Simulation summary

| formula | system | functional | remark | result |
|---|---|---|---|---|
| amorphous Al2O3 with 7.2 F per nm² | Al atom (bonded to 2 C, and to F of the surface) of intact adsorbed AlEt3, coverage 0.90 per nm² | PBEsol ΔSCF on r2SCAN+rVV10 geometries | its lab check passed, but had no case like this; one small patch, and a learned potential made the glass; the surface is metastable, as it has a lower form; partly dissociated, with a bond stretched by over 18%; a bond of the surface opens | core-level Al 2p3/2 binding-energy shift (relative to the substrate's own line) -0.71 eV |
| AlN(0001), with NH2 on three in four of the top Al atoms and NH3 on the rest | Al atom (bonded to 2 C and Cl, and to N of the surface) of intact adsorbed AlMe2Cl, coverage 1.00 per nm² | HSE06 ΔSCF on r2SCAN+rVV10 geometries | not checked against measurements; the slab has an unscreened polarization field | core-level Al 2p3/2 binding-energy shift (relative to Al bonded to 2 C and Cl in gaseous AlMe2Cl) -3.41 eV |
| clean, dimerized Si₀.₅Ge₀.₅(100) with p(2x2) dimer buckling | Al atom (in C2H6Al; bonded to 2 C, and to Ge and Si of the surface) of reacted AlMe3 (split into C2H6Al (on Ge and Si) and CH3 (on Si)), adsorbed at a surface density of 0.82 × 10¹⁴ per cm² | r2SCAN ΔSCF on r2SCAN+rVV10 geometries | not checked against measurements; one random arrangement of the alloy; other products may be lower | core-level Al 2p3/2 binding-energy shift (relative to Al bonded to 3 C in gaseous AlMe3) -0.30 eV; initial-state part of the Al 2p3/2 shift (relative to Al bonded to 3 C in gaseous AlMe3) 2.71 eV; final-state (screening) part of the Al 2p3/2 shift (relative to Al bonded to 3 C in gaseous AlMe3) -3.01 eV |
| bare RuAl (110) substrate | surface Al atom (bonded to 6 Ru, and to 2 O of the adsorbate; 0.2 Å above the adsorbate-free surface's top heavy atom) beside reacted O2 (split into 2 × O (on Al and Ru)), adsorbed at a surface density of 1.00 × 10¹⁴ per cm² | RPBE ΔSCF on r2SCAN+rVV10 geometries | its lab check passed, but had no case like this; other products may be lower | core-level Al 2p3/2 binding-energy shift (relative to the substrate's own line) 0.80 eV |
| bare NiAl (110) substrate | surface Al atom (bonded to 6 Ni and 3 Al, and to O of the adsorbate; 0.2 Å above the adsorbate-free surface's top heavy atom) beside intact adsorbed MoOCl4, adsorbed at a surface density of 1.08 × 10¹⁴ per cm² | PBEsol ΔSCF on r2SCAN+rVV10 geometries | its lab check passed, but had no case like this; may be in another magnetic state; at best metastable, as a reacted form is lower | core-level Al 2p3/2 binding-energy shift (relative to the substrate's own line) 0.32 eV |
| pristine molybdenum (110) substrate | Al atom (bonded to 2 C and Cl, and to 3 Mo of the surface) of intact adsorbed AlMe2Cl, adsorbed at a surface density of 0.89 × 10¹⁴ per cm² | r2SCAN ΔSCF on r2SCAN+rVV10 geometries | not checked against measurements; at best metastable, as a reacted form is lower | core-level Al 2p3/2 binding-energy shift (relative to Al bonded to 2 C and Cl in gaseous AlMe2Cl, after adding the adsorbate-free surface's work function) -3.02 eV; initial-state part of the Al 2p3/2 shift (relative to Al bonded to 2 C and Cl in gaseous AlMe2Cl, after adding the adsorbate-free surface's work function) 0.06 eV; final-state (screening) part of the Al 2p3/2 shift (relative to Al bonded to 2 C and Cl in gaseous AlMe2Cl, after adding the adsorbate-free surface's work function) -3.08 eV |